Computed values

crystal & space group & system & method & result & experiment \\
\hline
Ge₂SiN₄ & #9 & biaxially strained by -1% in the (001) plane & PBE+D3(BJ) & effective mass of electrons 0.30 mₑ & - \\
Ru₃Cu₄Al₃ & #6 & at 5 gigapascals & revTPSS & density of states N(E) averaged over approximately EF ± 0.2 eV 0.527 states/eV per atom & - \\
ordered Ba₀.₅Sr₀.₅ZrO₃ & #123 & - & DFT-PBEsol & E_f -3.39 eV per atom & - \\
Ta₅VN₆ & #174 & uniaxial strain ∥ [11̄00]: +1% & DFT-PBEsol & density of states N(E) averaged over approximately EF ± 0.4 eV 0.182 states/eV per atom; total energy per atom referenced to zero strain 1.390 meV atom⁻¹; uniaxial stress (tension positive) 4.246 GPa & - \\
HfZr3S2Se6 & Pm & -1.5% uniaxial strain along [010] & SevenNet-0+D3(BJ) (machine-learned potential) & total energy per atom referenced to zero strain 1.433 meV atom⁻¹; uniaxial stress (tension positive) -1.311 GPa & - \\
ordered Ga₀.₅Al₁.₅NP & #6 & - & PET-OMat-S (machine-learned potential) & bulk modulus B 117 GPa & - \\
AuGaAlP3 & P3m1 & - & HSE03 & theoretical VBM–CBM gap 0.00 eV & - \\
InAlO₃ & #194 & at 6 gigapascals & DFT-PBE & theoretical minimum direct band gap 2.692 eV & - \\
WSSe & - & freestanding sheet, -1% equibiaxial in-plane strain & MACE-MPA-0+D3(BJ) (machine-learned potential) & total energy per atom referenced to zero strain 2.750 meV atom⁻¹; mean in-plane 2D stress (positive = tensile) -1.515 N/m & - \\
Na & Im-3m & - & DFT-PBE & elastic stiffness c44 6.11 GPa; Poisson's ratio (Voigt–Reuss–Hill average) 0.344 & C44 = 4.2 GPa (cubic, single crystal, 298 K, adiabatic), Poisson's ratio = 0.34 (bcc, 298 K, annealed) \\
wurtzite ZnSe & P63mc & - & DFT-r2SCAN & Debye temperature (elastic) 280.4 K & ZnSe (cubic, F-43m): Debye temperature = 273 K (300 K) \\
Li2S & Fm-3m & on the lattice of Li2Se & DFT-PBE & theoretical VBM–CBM gap 3.44 eV & - \\